We ran r2SCAN, harmonic on Ge2Ir2La (space group P4/nmm, No. 129) and found that its root-mean-square displacement of Ge along one axis at 298 K by r2SCAN is 0.0763 Å. When a (010) slab of GaMnNi3 (space group C2/c, No. 15) is calculated with r2SCAN meta-GGA, the surface energy is 2.03 J/m². When Ba2Te (space group R-3m, No. 166) is calculated with r2SCAN meta-GGA, the density is 4.02 g/cm³, the cohesive energy is 3.42 eV/atom and the states at Fermi level is 0.92 per eV per atom. We ran HSE06, on the structure from r2SCAN on BGeLaO5 stillwellite (space group P3_1, No. 144) and found that its electronic permittivity in HSE06 is 3.30. When a (001) slab of AlU (space group Cmcm, No. 63) is calculated with r2SCAN meta-GGA, the work function is 3.65 eV. We ran r2SCAN meta-GGA on ordered AgGaSe0.5S1.5 (space group C2, No. 5) and found that its lattice thermal conductivity in its best direction at 300 K by the Boltzmann equation in r2SCAN is 0.85 W/(m K). We ran r2SCAN meta-GGA on HfLiNO (space group I4_1md, No. 109) (temperature: 300, grain: 20) and found that its lattice thermal conductivity in its best direction at 300 K by the Boltzmann equation in r2SCAN is 11.10 W/(m K), its mean lattice thermal conductivity with one isotope of each element at 300 K by the Boltzmann equation in r2SCAN is 10.61 W/(m K), its share of the heat-carrying phonons' scattering that is by four-phonon collisions at 300 K by the Boltzmann equation in r2SCAN is 17.9 %, its free path beyond which half of the heat is carried at 300 K by the Boltzmann equation in r2SCAN is 310.1 nm, its lattice thermal conductivity along a at 300 K by the Boltzmann equation in r2SCAN is 11.10 W/(m K) and its lattice thermal conductivity along b at 300 K by the Boltzmann equation in r2SCAN is 11.10 W/(m K). We ran r2SCAN meta-GGA on K2ZnO2 (space group Ibam) and found that its theoretical band gap is 2.67 eV.